Calculated properties

When CrMnS2 (space group P4/mmm) is calculated with WC, the electronic density of states near the Fermi level (within about 0.2 eV) is 0.533 states/eV per atom, the mean carrier speed at the Fermi energy is 5.399 10⁵ m/s, the near-EF spin polarization is 28.75 % and the maximum local spin moment is 4.070 μB.
We ran DFT-r2SCAN on Fe1 Ni1 (space group Pmmn) (under biaxial strain of +2% in the (001) plane) and found that its calculated band gap Eg is 0.00 eV.
When C1 Fe3 Ga1 (space group Pm-3m) (ISPIN = 1) is calculated with DFT-r2SCAN (remark: doubtful), the electronic density of states near the Fermi level (within about 0.4 eV) is 1.020 states/eV per atom.
When C3 Sn5 (space group P-43m) is calculated with MACE-MPA-0 (machine-learned potential), the Vickers hardness (empirical model) is 4.724 GPa, the longitudinal sound speed in the polycrystalline material is 4.750 km s⁻¹, the transverse sound velocity vt of the polycrystalline aggregate is 2.208 km s⁻¹ and the θD^el is 271.1 K.
When RuNiSi4 (space group R-3m) (at 6 GPa) is calculated with DFT-PBEsol, the a is 3.817 Å, the cell parameter along the c axis is 19.27 Å, the crystal density is 5.576 g/cc, the average nearest-neighbour interatomic distance is 2.327 Å, the shortest Ru–neighbor distance in the first coordination shell is 2.384 Å and the maximum first-shell bond length around ruthenium is 2.428 Å.
We ran DFT-PBE on Zr2Nb3CN4 (space group Immm) (-2% biaxial strain in the (001) plane) and found that its maximum first-shell bond length around zirconium is 2.266 Å and its strain perpendicular to the (001) plane is 2.134 %.
We ran MACE-MPA-0+D3(BJ) (machine-learned potential) on S4 Se2 Sn3 (space group P3m1) and found that its heat of formation is -0.50 eV per atom.
We ran MACE-MPA-0 (machine-learned potential) on Nb1 O6 Sr2 Ti1 (space group P4/mmm) and found that its bulk modulus is 173 GPa.